DFT results

r2SCAN predicts that PtGeSe (P2$_1$/c) has a reflectance (450 nm) of 51 %, a reflectance (550 nm) of 51 %, a reflectance (633 nm) of 51 % and a reflectance (650 nm) of 50 %.
r2SCAN gives TiPtZn (Cmcm) a reflectance (450 nm) of 49 %, a reflectance (550 nm) of 54 %, a reflectance (633 nm) of 54 % and a reflectance (650 nm) of 54 %.
r2SCAN gives YMg$_4$Ir (Pmma) a reflectance (450 nm) of 50 %, a reflectance (550 nm) of 56 %, a reflectance (633 nm) of 65 % and a reflectance (650 nm) of 67 %.
r2SCAN predicts that CaCu$_{10}$In (Pmmm) has a reflectance (450 nm) of 60 %, a reflectance (550 nm) of 66 %, a reflectance (633 nm) of 72 % and a reflectance (650 nm) of 73 %.
r2SCAN predicts that V$_2$WCr (Immm) has a reflectance (450 nm) of 58 %, a reflectance (550 nm) of 57 %, a reflectance (633 nm) of 57 % and a reflectance (650 nm) of 58 %.
r2SCAN predicts that CuAg$_5$ (Cm) has a reflectance (450 nm) of 69 %, a reflectance (550 nm) of 81 %, a reflectance (633 nm) of 90 % and a reflectance (650 nm) of 91 %.
r2SCAN gives Y$_6$AgAl$_5$ (Cmmm) a reflectance (450 nm) of 55 %, a reflectance (550 nm) of 58 %, a reflectance (633 nm) of 59 % and a reflectance (650 nm) of 59 %.
r2SCAN gives CaYMgZn (F-43m) a reflectance (450 nm) of 49 %, a reflectance (550 nm) of 48 %, a reflectance (633 nm) of 47 % and a reflectance (650 nm) of 48 %.
r2SCAN predicts that Zr4N3 (I4/mmm) has a reflectance (450 nm) of 55 %, a reflectance (550 nm) of 52 %, a reflectance (633 nm) of 57 % and a reflectance (650 nm) of 58 %.
r2SCAN predicts that Co$_5$Pt$_4$ (I4/mmm) has a reflectance (450 nm) of 66 %, a reflectance (550 nm) of 68 %, a reflectance (633 nm) of 70 % and a reflectance (650 nm) of 70 %.
r2SCAN gives CaLaAg$_3$ (Cmcm) a reflectance (450 nm) of 56 %, a reflectance (550 nm) of 63 %, a reflectance (633 nm) of 68 % and a reflectance (650 nm) of 69 %.
r2SCAN gives Sc6MnP2 (P-62m) a reflectance (450 nm) of 33 %, a reflectance (550 nm) of 41 %, a reflectance (633 nm) of 48 % and a reflectance (650 nm) of 48 %.
r2SCAN gives Y$_3$Au$_4$Ge$_2$Si$_2$ (Immm) a reflectance (450 nm) of 49 %, a reflectance (550 nm) of 50 %, a reflectance (633 nm) of 50 % and a reflectance (650 nm) of 49 %.
r2SCAN+U gives tetragonal Sr$_8$Fe$_8$O$_{23}$ a reflectance (450 nm) of 27 %, a reflectance (550 nm) of 21 %, a reflectance (633 nm) of 23 % and a reflectance (650 nm) of 24 %.
r2SCAN gives Rh$_6$In$_2$N (Fm-3m) a reflectance (450 nm) of 44 %, a reflectance (550 nm) of 58 %, a reflectance (633 nm) of 62 % and a reflectance (650 nm) of 62 %.
r2SCAN gives CuSc$_6$S$_4$ (Cmcm) a reflectance (450 nm) of 33 %, a reflectance (550 nm) of 46 %, a reflectance (633 nm) of 56 % and a reflectance (650 nm) of 57 %.
r2SCAN+rVV10 gives Ba$_2$NiPd (R3m) a reflectance (450 nm) of 46 %, a reflectance (550 nm) of 43 %, a reflectance (633 nm) of 44 % and a reflectance (650 nm) of 43 %.
r2SCAN predicts that VNiPt$_4$ (Cmmm) has a reflectance (450 nm) of 73 %, a reflectance (550 nm) of 72 %, a reflectance (633 nm) of 72 % and a reflectance (650 nm) of 72 %.
r2SCAN predicts that Sr$_2$Ag$_3$In$_6$ (P-62m) has a reflectance (450 nm) of 58 %, a reflectance (550 nm) of 64 %, a reflectance (633 nm) of 63 % and a reflectance (650 nm) of 63 %.
r2SCAN predicts that Rb$_2$GdF$_6$ (P-62m) has a reflectance (450 nm) of 3 %, a reflectance (550 nm) of 2 %, a reflectance (633 nm) of 1 % and a reflectance (650 nm) of 1 %.
r2SCAN gives CrMn$_6$P$_4$ (P-6m2) a reflectance (450 nm) of 49 %, a reflectance (550 nm) of 50 %, a reflectance (633 nm) of 51 % and a reflectance (650 nm) of 51 %.
r2SCAN gives HfZr$_2$Ga (P4/mmm) a reflectance (450 nm) of 57 %, a reflectance (550 nm) of 58 %, a reflectance (633 nm) of 58 % and a reflectance (650 nm) of 60 %.
r2SCAN predicts that Zr$_3$RhPt$_2$ZnIn$_2$ (Amm2) has a reflectance (450 nm) of 53 %, a reflectance (550 nm) of 53 %, a reflectance (633 nm) of 52 % and a reflectance (650 nm) of 51 %.
r2SCAN gives Lu$_2$Au (Pnma) a reflectance (450 nm) of 47 %, a reflectance (550 nm) of 52 %, a reflectance (633 nm) of 53 % and a reflectance (650 nm) of 53 %.